Calculated properties

interstitial H atom near the interface of a GeO₂ layer on Ge(001), 2.4 Å deep in the amorphous GeO₂ measured from interface #1, number of O bonds 1 for charge +1 e and 1 for charge -1 e
functional: hybrid DFT (HSE06)
remark: one site in one model; the H stays a proton, with its electrons on the stack's own atoms; this method missed its lab check
vertical charge transition level above the Ge VBM (charge 0 → -1): 0.46 eV
relaxation energy after the vertical transition from charge 0 to -1: 0.43 eV
mass-weighted atomic displacement on charge capture or emission, ΔQ (0/-1): 5.2 amu^½ Å

hydroxylated monoclinic ZrO2(-111), with 4.5 bridging OH per nm², N atom (in C6H6N; bonded to H and C, and to Zr of the surface) of the adsorbed product of the step OH* + aniline → NHPh* + H2O, coverage 0.75 per nm²
functional: r2SCAN on r2SCAN+rVV10 geometries
remark: the product may have lower forms
ground-state Bader charge of N: -1.38 e
final-state Bader charge of N, including the core-hole charge: -1.29 e
Bader electrons gained by the adsorbate upon core-hole creation (overestimates the charge transfer): 0.26

clean Si(001)-2×1, reaction Si3H8(g) → SiH(SiH3)2* + H* (dissociative adsorption) at neighbouring atoms of two dimers in one row (bare Ge and bare Ge), 2.36 nm² cell
functional: r2SCAN+rVV10
remark: this method missed its lab check on barriers; a state with two lone dangling bonds may have a lower, spin-polarized form
energy barrier measured from the adsorbed state: 0.54 eV
energy of the transition state above the separated reactants: -0.17 eV
reverse barrier: 1.79 eV
overall barrier height, largest energy difference between any state and a later, higher one: 0.54 eV

H₃PO₄-induced splitting of ZrF₃-OZr(OH)₃ (ZrO₂ model cluster) at its Zr–O bond under aqueous conditions, explicit solvation by 3 further H2O, 1 mol dm⁻³ etchant, mechanism in which the metal first coordinates the new ligand
functional: r2SCAN-D4/SMD//B3LYP-D4
remark: this method missed its lab check; the change with temperature is unreliable; the metal has fewer neighbors than in many solids, so may react far more easily than its film; the metal may hold too few waters; ωB97M-V's barriers on metals are below measured ones; forms with a further bridge, which can be much lower, were left out
base-10 logarithm of the per-bond Eyring rate in s⁻¹ at 80 °C and an etchant concentration of 1 mol L⁻¹: 4.3
base-10 logarithm of the per-bond Eyring rate in s⁻¹ at 160 °C and an etchant concentration of 1 mol L⁻¹: 6.0

copper (Fm-3m, #225), solute W on the (100) surface, W adatom at the step of unreconstructed vicinal (9 -1 1), 11.4 Å wide terraces, one W every 7.6 Å along the [011] step direction
functional: DFT (PBEsol)
remark: converged only to about 0.04 eV
work function change relative to the clean surface: -0.18 eV

Cu/1H-WS₂ free-standing monolayer with two adjacent top-face S monovacancies (one Cu atom)
functional: HSE06+rVV10 on r2SCAN+rVV10 geometries
remark: the same calculation in r2SCAN+rVV10 missed its lab check
binding energy at the global-minimum site with respect to the free atom, positive if bound: 2.89 eV
E_TS (through-sheet penetration, free atom = 0): 1.65 eV
energy of the most strongly bound site measured from the adatom state on the pristine sheet: -1.93 eV
E_TS for penetration vs. adatom on the pristine sheet: 2.61 eV

oxidation of the Ge–Si bond in the SiGe cluster model Ge(OH)₃-SiH₃ by H₂O₂ in aqueous solution, with 3 extra water molecules treated explicitly, 1 mol L⁻¹ etchant, oxidation via a multistep mechanism
functional: PBE0-D3(BJ)/SMD//B3LYP-D4
remark: this method missed its lab check
Gibbs energy of the third intermediate relative to the separated reactants (with the bond broken and nothing in its place, 25 °C): 33.2 kJ/mol
Gibbs energy of the fourth intermediate relative to the separated reactants (with the bond broken and nothing in its place, 25 °C): -12.6 kJ/mol
Gibbs energy of the fifth transition state relative to the separated reactants (Ge-O forms, O-O breaks and H transfer, 25 °C): 65.1 kJ/mol
G(product complex) − G(separated reactants) at 25 °C: -412.3 kJ/mol

the gas-phase dissociative ionization e⁻ + RuHCl2 → RuCl2 + H⁺ + 2 e⁻
functional: CCSD(T)//ωB97X-D3(BJ)
remark: not checked against measurements
thermodynamic energy threshold E_thr at 0 K: 15.89 eV

iridium (Fm-3m, #225), shear plane (111), shear direction [11-2], constant isotropic confining pressure 4 GPa, all other stresses relaxed, stress and strain zeroed after pressurization
functional: DFT (r2SCAN)
remark: past the first instability in r2SCAN
relative change in shear-plane spacing at 12.2% shear strain: 1.2 %
relative change in shear-plane spacing at 14% shear strain: 1.6 %
relative change in shear-plane spacing at 15.1% shear strain: 1.9 %
relative change in shear-plane spacing at 17.5% shear strain: 2.5 %

supported Ru_2 cluster on bare α-MoO₃(010), most stable structure located, not reacted with the substrate
functional: rev-vdW-DF2
remark: the same calculation in r2SCAN+rVV10 missed its lab check
E_b = [n E_adatom/slab − E_cluster/slab − (n − 1) E_slab]/n: 0.75 eV
energy to remove one atom from the cluster as an isolated adatom: 1.51 eV
energy per atom relative to the bulk metal: 2.21 eV
per-atom atomisation energy of the adsorbed cluster into gas-phase atoms, leaving the clean slab: 4.95 eV

gas-phase reaction Sn(tBu)(NMe2)3 → SnH(tBu)(NMe2)2 + MeN=CH2
functional: PBE0-D3(BJ)
imaginary frequency of the transition state (absolute value): 748 cm-1
internuclear distance of the partially broken C-H bond in the activated complex: 1.689 Å
internuclear distance of the partially broken Sn-N bond in the activated complex: 2.417 Å
interatomic distance between tin and hydrogen in the transition state, for the bond that forms: 1.963 Å

amorphous In-Ga-Zn oxide (In:Ga:Zn = 1:4:1), O atom (neighbours Ga at 1.87 Å (which has 4 O), Ga at 1.95 Å (4 O), Ga at 2.14 Å (5 O), Ga at 2.30 Å (6 O); 3.93 Å from the defect) at an O vacancy holding one H (charge +1; as H on metal; the missing O was bonded to 1 In and 2 Ga; nearest metals Ga at 1.9 Å, In at 2.5 Å, Ga at 2.9 Å, Ga at 2.9 Å and Ga at 3.3 Å)
functional: DFT (r2SCAN)
remark: such values missed their lab check; a learned potential made the glass
¹⁷O C_Q: 4.24 MHz
asymmetry parameter of the nuclear quadrupole interaction: 0.78